| Compound | System | Method | Remark | ⁹¹Zr quadrupole coupling constant C_Q [MHz] |
|---|---|---|---|---|
| baddeleyite (zirconia) | F–vacancy complex (F_O–V_O), charge 0, spin 1/2, on the O site with 4 Zr at a mean 2.21 Å and the O site with 3 Zr at a mean 2.09 Å, about C1 symmetry, nucleus: Zr with 6 O at 2.04 to 2.31 Å, 3.33 Å from the atom with the most spin | PBEsol on HSE06 geometries | not checked against measurements | -21.9 |